Simulation summary

ScBr3 (space group #221)
functional: r²SCAN
ρ: 3.219 g/cc
average nearest-neighbor distance ⟨dNN⟩: 2.638 Å
unit-cell edge length a: 5.276 Å
avg. NN distance at the Br site (2 neighbors): 2.638 Å
lab value: ScBr3 (R-3): density 3.914 g/cm³

Hf2TaMoC4 (space group #139)
functional: r²SCAN
ρ: 12.28 g/cc
average nearest-neighbor distance ⟨dNN⟩: 2.237 Å
unit-cell edge length a: 4.519 Å
c-axis lattice parameter: 9.030 Å
avg. NN distance at the Mo site (6 neighbors): 2.277 Å

In3AlP3As (space group #160)
functional: r²SCAN
ρ: 4.489 g/cc
average nearest-neighbor distance ⟨dNN⟩: 2.466 Å
unit-cell edge length a: 8.256 Å
c-axis lattice parameter: 10.14 Å
avg. NN distance at the As site (4 neighbors): 2.572 Å

Cu2TeF6 (space group #148)
functional: r²SCAN+D3(BJ)
ρ: 5.686 g/cc
average nearest-neighbor distance ⟨dNN⟩: 2.049 Å
unit-cell edge length a: 6.124 Å
c-axis lattice parameter: 9.947 Å
average first-shell bond length around the F site: 2.035 Å

Al4PtNi (space group Cmmm)
functional: GGA-PBEsol
ρ: 7.101 g/cc
average nearest-neighbor distance ⟨dNN⟩: 2.590 Å
unit-cell edge length a: 3.940 Å
b-axis lattice constant: 10.96 Å
c-axis lattice parameter: 3.918 Å
avg. NN distance at the Al site (12 neighbors): 2.747 Å

HfCu3S4 (space group #215)
functional: r²SCAN
ρ: 4.874 g/cc
average nearest-neighbor distance ⟨dNN⟩: 2.381 Å
unit-cell edge length a: 5.534 Å
avg. NN distance at the Cu site (4 neighbors): 2.389 Å

KBrI2 (space group #194)
functional: r²SCAN
ρ: 2.661 g/cc
average nearest-neighbor distance ⟨dNN⟩: 2.960 Å
unit-cell edge length a: 5.629 Å
c-axis lattice parameter: 16.96 Å
average first-shell bond length around the I site: 2.757 Å

Bi2SO6 (space group #68)
functional: r²SCAN
ρ: 7.571 g/cc
average nearest-neighbor distance ⟨dNN⟩: 1.852 Å
unit-cell edge length a: 5.750 Å
b-axis lattice constant: 14.44 Å
c-axis lattice parameter: 5.771 Å
mean bond length at the S site for 4-fold coordination: 1.483 Å

ZrTiN2 (space group #174)
functional: r²SCAN
ρ: 5.876 g/cc
average nearest-neighbor distance ⟨dNN⟩: 2.101 Å
unit-cell edge length a: 5.282 Å
c-axis lattice parameter: 5.863 Å
average first-shell bond length around the Ti site: 2.116 Å

Rb2TiBr2Cl4 (space group #139)
functional: r²SCAN
ρ: 3.244 g/cc
average nearest-neighbor distance ⟨dNN⟩: 2.667 Å
unit-cell edge length a: 7.216 Å
c-axis lattice parameter: 10.23 Å
average nearest-neighbor distance for bromine atoms: 2.531 Å
average nearest-neighbor distance for chlorine atoms: 2.345 Å

BiSeCl (space group #11)
functional: rVV10
ρ: 5.902 g/cc
average nearest-neighbor distance ⟨dNN⟩: 2.906 Å
unit-cell edge length a: 5.982 Å
b-axis lattice constant: 4.171 Å
c-axis lattice parameter: 7.292 Å
β (conventional cell): 90.50 °

SrInF6 (space group Fm-3m)
functional: r²SCAN
ρ: 2.930 g/cc
average nearest-neighbor distance ⟨dNN⟩: 2.111 Å
unit-cell edge length a: 8.952 Å
avg. NN distance at the Sr site (6 neighbors): 2.407 Å

Pd3In (space group #221), -0.8% uniaxial strain along [110]
functional: r²SCAN
ρ: 11.29 g/cc
average nearest-neighbor distance ⟨dNN⟩: 2.805 Å
d_min(Pd–first shell): 2.805 Å
distance from palladium to the furthest atom in its first coordination sphere: 2.832 Å
average transverse strain: 0.313 %

Ca2Ga3Ge (space group #8)
functional: r²SCAN
ρ: 4.726 g/cc
average nearest-neighbor distance ⟨dNN⟩: 2.775 Å
unit-cell edge length a: 10.72 Å
b-axis lattice constant: 4.331 Å
c-axis lattice parameter: 7.117 Å
β (conventional cell): 129.7 °

TaNbAsN (space group #25)
functional: r²SCAN
ρ: 10.65 g/cc
average nearest-neighbor distance ⟨dNN⟩: 2.392 Å
unit-cell edge length a: 3.124 Å
b-axis lattice constant: 3.161 Å
c-axis lattice parameter: 11.45 Å
avg. NN distance at the N site (6 neighbors): 2.340 Å

Sr2RuH6 (space group Fm-3m), +1% biaxial strain in the (001) plane
functional: r²SCAN
ρ: 4.221 g/cc
average nearest-neighbor distance ⟨dNN⟩: 1.936 Å
d_min(Ru–first shell): 1.717 Å
distance from ruthenium to the furthest atom in its first coordination sphere: 1.718 Å
strain along the (001) plane normal: -0.436 %
lab value: unstrained Sr2RuH6 (fluorite-type metal lattice, Fm-3m): density 4.25 g/cm³

Cd3S2Se (space group #186)
functional: r²SCAN
ρ: 5.013 g/cc
average nearest-neighbor distance ⟨dNN⟩: 2.564 Å
unit-cell edge length a: 4.221 Å
c-axis lattice parameter: 20.62 Å
avg. NN distance at the Cd site (4 neighbors): 2.584 Å

Li4AgNI2 (space group #71)
functional: HSE
ρ: 3.942 g/cc
average nearest-neighbor distance ⟨dNN⟩: 2.211 Å
unit-cell edge length a: 4.188 Å
b-axis lattice constant: 6.571 Å
c-axis lattice parameter: 12.35 Å
avg. NN distance at the Ag site (2 neighbors): 2.094 Å

SrSnNb2O8 (space group #12)
functional: HSE
ρ: 4.330 g/cc
average nearest-neighbor distance ⟨dNN⟩: 1.899 Å
unit-cell edge length a: 9.106 Å
b-axis lattice constant: 5.986 Å
c-axis lattice parameter: 7.318 Å
β (conventional cell): 89.31 °

CsAuTe2Se (space group #15)
functional: r²SCAN
ρ: 5.825 g/cc
average nearest-neighbor distance ⟨dNN⟩: 2.820 Å
unit-cell edge length a: 6.955 Å
b-axis lattice constant: 13.63 Å
c-axis lattice parameter: 8.283 Å
β (conventional cell): 105.3 °

Ga2IBr3 (space group #8)
functional: rVV10
ρ: 4.048 g/cc
average nearest-neighbor distance ⟨dNN⟩: 2.465 Å
unit-cell edge length a: 10.17 Å
b-axis lattice constant: 7.859 Å
c-axis lattice parameter: 5.295 Å
β (conventional cell): 101.2 °

Zn2Si (space group #225), -1% biaxial strain in the (001) plane
functional: r²SCAN
ρ: 5.333 g/cc
average nearest-neighbor distance ⟨dNN⟩: 2.523 Å
d_min(Zn–first shell): 2.523 Å
distance from zinc to the furthest atom in its first coordination sphere: 2.523 Å
strain along the (001) plane normal: 1.374 %

Ga2AlBP4 (space group P-42m)
functional: HSE
ρ: 3.482 g/cc
average nearest-neighbor distance ⟨dNN⟩: 2.163 Å
unit-cell edge length a: 5.253 Å
c-axis lattice parameter: 5.205 Å
average first-shell bond length around the P site: 2.053 Å

Pt2AgSn (space group #225)
functional: r²SCAN
ρ: 15.11 g/cc
average nearest-neighbor distance ⟨dNN⟩: 2.803 Å
unit-cell edge length a: 6.472 Å
avg. NN distance at the Pt site (8 neighbors): 2.803 Å